At the OFR2 level, Se_{Pt}⁰ (site 3 of 4) in Pt₂Se₃Te (No. 156) (36-atom supercell, elemental reference states) (remark: doubtful: it includes the strain energy of another functional's geometry) shows a defect formation energy of 1.61 eV.
According to r²SCAN, Na substituting for Cd in CsRbCd2Sb2 (P4mm) (1 in 8) has a density of states within about 0.4 eV of the Fermi level of 0.308 states/eV per atom.